Simulation summary

Crystal & Symmetry & Functional & Density of states within about 0.2 eV of the Fermi energy [states/eV per atom] & Spin polarisation near the Fermi level [%] & Maximum site-projected spin moment [μ_B] \\
\hline
tetragonal Ag2MnO2Se2Sr2 & No. 139 & HSE & 0.058 & 13.12 & 4.222 \\